Computed values

## AgZnVO₄ [#82], under biaxial strain of +1.6% in the (100) plane
LDA results
volume per atom: 14.5 Å^3/atom

## Mg2BiN3 [Cmc21]
DD-r²SCANH+SOC results
calculated VBM–CBM gap: 1.89 eV

## KHCl₂ [#166], lattice fixed to that of TlHCl₂
DD-r²SCANH+SOC results
calculated VBM–CBM gap: 9.16 eV

## CsZnSbBr₆ [#149]
r²SCAN+D3(BJ) results
average ε_∞: 3.481
polarization-averaged long-wavelength refractive index: 1.866
optical birefringence (extraordinary minus ordinary): -0.253

## Hf₄AgCu [#123]
PBEsol results
lowest q = 0 optical phonon frequency ν_opt (minus sign if imaginary): 56.67 1/cm

## WGe₅C₆ [#21], under 12 GPa pressure
PET-OMAD-S (machine-learned potential) results
lowest q = 0 optical phonon frequency ν_opt (minus sign if imaginary): 132.6 1/cm

## V-phase Sc₂AlSi₂
SG4 results
remark: doubtful
D(E) averaged from about 0.2 eV below to about 0.2 eV above E_F: 0.329 states/eV per atom

## Nb₂CrMn [#225]
LDA results
volume per atom: 13.8 Å^3/atom

## AlSiP [#160]
PBEsol on HSE06 bands+SOC results
remark: doubtful
mobility of electrons parallel to the c axis at T = 300 K: 144.4 cm²/(V s)

## SrSnNb₂O₈ [#12]
HSE06 results
average Sn-site bond length (6 nearest neighbors): 2.051 Å

## GeBiTe₃ [#148]
rVV10 results
C44: 14.57 GPa
Hill-averaged Poisson ratio: 0.280

## MgHfZn [#129]
HSE06 results
enthalpy of formation: -0.10 eV/atom